DFT results

crystal	system	theory	remark	result
reaction Co(iPr-amd)2* + O* → Co(CH3CH(CH2)NC(CH3)NCH(CH3)CH3)(iPr-amd)* + OH* on Co(0001)	iPr-amd: N,N'-diisopropylacetamidinate	harmonic transition-state theory on optB88-vdW//rev-vdW-DF2	the same calculation in rev-vdW-DF2 missed its lab check on barriers	log10 of the forward reaction rate per site in s⁻¹ at unit coverages and 200 °C 1.6; log10 of the forward reaction rate per site in s⁻¹ at unit coverages and 300 °C 3.5; log10 of the forward reaction rate per site in s⁻¹ at unit coverages and 400 °C 4.9; base-10 logarithm of the per-site reverse rate constant in s⁻¹ at 300 °C and unit coverages 4.0
dissociation of adsorbed H₂O into adsorbed OH and H on CH₃-precovered Ru(0001) (6.9 CH₃ per nm²)	cell cross-section 1.02 nm^2	harmonic transition-state theory on optB88-vdW//rev-vdW-DF2	the same calculation in rev-vdW-DF2 missed its lab check on clean surfaces' barriers	log10(k1/s⁻¹), forward step, T = 200 °C 8.2; log10(k1/s⁻¹), forward step, T = 300 °C 8.9; log10(k1/s⁻¹), forward step, T = 400 °C 9.5; base-10 logarithm of the per-site reverse rate constant in s⁻¹ at 300 °C and unit coverages 6.5
the reaction SiI2N(C(CH3)(NCH3))(CH3)* → SiIN(C(CH3)(NCH3))(CH3)* + I* on Ni/Si-terminated NiSi(010) (axes b < a < c)	-	harmonic transition-state theory on RPBE//rev-vdW-DF2	-	log10(k1/s⁻¹), forward step, T = 200 °C 12.0; log10(k1/s⁻¹), forward step, T = 300 °C 12.1; log10(k1/s⁻¹), forward step, T = 400 °C 12.1; base-10 logarithm of the per-site reverse rate constant in s⁻¹ at 300 °C and unit coverages 5.3
splitting of surface-bound N₂H₄ into 2 surface-bound NH₂ fragments on the (110) face of molybdenum already carrying 7.1 CO per square nanometer	cell cross-section 1.12 nm^2	harmonic transition-state theory on RPBE//rev-vdW-DF2	-	log10(k1/s⁻¹), forward step, T = 200 °C 9.4; log10(k1/s⁻¹), forward step, T = 300 °C 10.2; log10(k1/s⁻¹), forward step, T = 400 °C 10.7; base-10 logarithm of the per-site reverse rate constant in s⁻¹ at 300 °C and unit coverages -10.6
the reaction Rh(Me-amd)(CO)2* → Rh(CH3NC(CH3)NCH2)(CO)2* + H* on Rh(111) precovered with 10.2 O per nm²	1.57 nm² cell, Me-amd: N,N'-dimethylacetamidinate	harmonic transition-state theory on optB88-vdW//rev-vdW-DF2	the same calculation in rev-vdW-DF2 missed its lab check on clean surfaces' barriers; may be too fast, as any rise to the separated fragments isn't counted	log10(k1/s⁻¹), forward step, T = 200 °C 8.2; log10(k1/s⁻¹), forward step, T = 300 °C 9.3; log10(k1/s⁻¹), forward step, T = 400 °C 10.1
dissociation of Ir(cyclo[CCHCHCHCH])(COD)* into Ir(COD)* and cyclo[CCHCHCHCH]* on the Ir(111) surface	cod: 1,5-cyclooctadiene	harmonic transition-state theory on optB88-vdW//rev-vdW-DF2	the same calculation in rev-vdW-DF2 missed its lab check on barriers; an adsorbate's ring lies on the surface, and has nearly left its metal; the saddle has no imaginary mode on a rigid slab	log10(k1/s⁻¹), forward step, T = 200 °C 7.9; log10(k1/s⁻¹), forward step, T = 300 °C 8.8; log10(k1/s⁻¹), forward step, T = 400 °C 9.5
HCl* + O* → OH* + Cl* on the mixed aluminum–ruthenium-terminated (110) surface of RuAl	-	harmonic transition-state theory on optB88-vdW//rev-vdW-DF2	the same calculation in rev-vdW-DF2 missed its lab check on barriers	log10 of the forward reaction rate per site in s⁻¹ at unit coverages and 200 °C 12.8; log10 of the forward reaction rate per site in s⁻¹ at unit coverages and 300 °C 12.7; log10 of the forward reaction rate per site in s⁻¹ at unit coverages and 400 °C 12.7; base-10 logarithm of the per-site reverse rate constant in s⁻¹ at 300 °C and unit coverages 5.0
Hf(N(CH₃)₂)3(NH)* → Hf(N(CH₃)₂)3* + NH* over Hf/N-terminated HfN(100)	-	harmonic transition-state theory on RPBE//rev-vdW-DF2	-	log10(k1/s⁻¹), forward step, T = 200 °C -10.6; log10(k1/s⁻¹), forward step, T = 300 °C -6.6; log10(k1/s⁻¹), forward step, T = 400 °C -3.8; base-10 logarithm of the per-site reverse rate constant in s⁻¹ at 300 °C and unit coverages 7.4
iodine loss from adsorbed SiI₂N(CH₃)₂ (SiI₂N(CH₃)₂* → SiIN(CH₃)₂* + I*) on the Mo/Si-terminated (110) slab of tetragonal MoSi₂	-	harmonic transition-state theory on optB88-vdW//rev-vdW-DF2	the same calculation in rev-vdW-DF2 missed its lab check on barriers; an adsorbate has partly split; no saddle was found on the path	log10(k1/s⁻¹), forward step, T = 200 °C 12.8; log10(k1/s⁻¹), forward step, T = 300 °C 12.9; log10(k1/s⁻¹), forward step, T = 400 °C 12.7; base-10 logarithm of the per-site reverse rate constant in s⁻¹ at 300 °C and unit coverages 13.1
the reaction AlH(CH3)* → AlH* + CH3* on Al/Cu-terminated θ-CuAl2(101)	-	harmonic transition-state theory on RPBE//rev-vdW-DF2	-	log10(k1/s⁻¹), forward step, T = 200 °C 2.6; log10(k1/s⁻¹), forward step, T = 300 °C 4.3; log10(k1/s⁻¹), forward step, T = 400 °C 5.5; base-10 logarithm of the per-site reverse rate constant in s⁻¹ at 300 °C and unit coverages 6.3
reaction AlCl₂* + NiCl₂* → AlCl₃* + NiCl* on the Al-terminated NiAl(100) surface	-	harmonic transition-state theory on r2SCAN+rVV10//rev-vdW-DF2	the same calculation in rev-vdW-DF2 missed its lab check on barriers; the saddle has no imaginary mode on a rigid slab; the saddle is only one stage's, and another may be higher; DFT didn't follow the whole path	log10 of the forward reaction rate per site in s⁻¹ at unit coverages and 200 °C 9.9; log10 of the forward reaction rate per site in s⁻¹ at unit coverages and 300 °C 10.4; log10 of the forward reaction rate per site in s⁻¹ at unit coverages and 400 °C 10.7; base-10 logarithm of the per-site reverse rate constant in s⁻¹ at 300 °C and unit coverages 9.7
reaction Mo(cyclo[CCHCHCHCHCH])(C6H6)* → Mo(C6H6)* + cyclo[CCHCHCHCHCH]* on Mo/N-terminated β-Mo2N(001)	-	harmonic transition-state theory on optB88-vdW//rev-vdW-DF2	the same calculation in rev-vdW-DF2 missed its lab check on barriers; an adsorbate's ring lies on the surface, and has nearly left its metal; a much lower path may exist	log10(k1/s⁻¹), forward step, T = 200 °C -6.2; log10(k1/s⁻¹), forward step, T = 300 °C -2.9; log10(k1/s⁻¹), forward step, T = 400 °C -0.5